Simulation summary

crystal; space group; method; remark; DFT-RPBE adsorption energy of atomic oxygen minus that of CO [eV]
Ge2MgNi4Zn5; Imma; RPBE; +1.10 eV on another face; 0.75
MgNi8Zn10Ga2Ge3; Cm; RPBE; +1.44 eV on another face; 0.70